HfTeSe4 in C2/m, No. 12, free-standing 2D crystal, 3 monolayers by HSE03+SOC (remark: doubtful) -> electron effective mass m* 0.15 mₑ
InSb3S6 in Cmc2_1, No. 36 by rVV10 (remark: doubtful) -> electron effective mass m* 0.33 mₑ
Al2Ga2HgMgS6Se2 in P1, No. 1 by GGA-PBEsol -> electron effective mass m* 0.21 mₑ
Ba2OHI in C2/m, No. 12 by r²SCAN -> electron effective mass m* 1.21 mₑ
Sn2Pb8S8TeSe in Amm2, No. 38 by r²SCAN -> electron effective mass m* 0.51 mₑ
GaAl4N3As2 in P1, No. 1 by GGA-PBEsol (remark: doubtful) -> electron effective mass m* 0.29 mₑ
Mg2AlGa3Te8 in C2 by LDA -> electron effective mass m* 0.17 mₑ
InMgLiO3 in Imm2, No. 44 by SCAN -> electron effective mass m* 0.33 mₑ
MoWO6 in Pm, No. 6 by r²SCAN+rVV10 (remark: doubtful) -> electron effective mass m* 0.82 mₑ
FeC6Sn2N6 in P-3, No. 147, free-standing 2D crystal, thickness 1 layer by LDA (remark: doubtful: the result may have an error that comes from the set-up or the analysis) -> electron effective mass m* 2.97 mₑ
BZrN2Cl in I-4m2, No. 119 by LDA -> electron effective mass m* 1.23 mₑ
Tl4CsI5 in Immm, No. 71 by LDA -> electron effective mass m* 0.46 mₑ
Mo2SSeTe2 in C2/m, No. 12 by mBEEF (remark: doubtful) -> electron effective mass m* 0.66 mₑ
CsKNaP in P-3m1 by r²SCAN -> electron effective mass m* 0.19 mₑ
Ba3SrSn2Te6 in P1 by SOGGA (remark: doubtful) -> electron effective mass m* 0.29 mₑ
GaPbIO6 in P312 by optPBE-vdW -> electron effective mass m* 0.48 mₑ
SnSr2I6 in C2/m, No. 12 by r²SCAN+D3(BJ) (remark: doubtful) -> electron effective mass m* 0.69 mₑ
MnZrBa2O6 in Fm-3m, No. 225 by GGA-PBEsol (remark: not the ground state; doubtful) -> electron effective mass m* 0.82 mₑ
sodium cyanide in Pnma, No. 62 by r²SCAN -> electron effective mass m* 1.68 mₑ
calcium indium sulfide in I422, No. 97 by GAM -> electron effective mass m* 0.30 mₑ
Bi2Sb2STe5 in P2/m, No. 10, free-standing 2D crystal, 2 monolayers by LDA -> electron effective mass m* 0.09 mₑ
Cs2TeCl4Br2 in I4/mmm, No. 139 by HSEsol -> electron effective mass m* 0.61 mₑ
Ga3AlAs4 in Amm2 by GGA-PBEsol -> electron effective mass m* 0.04 mₑ
SnPb2SSe2 in P-3m1, No. 164 by r²SCAN+rVV10 (remark: doubtful: the gap is so narrow that the bands may be inverted) -> electron effective mass m* 0.12 mₑ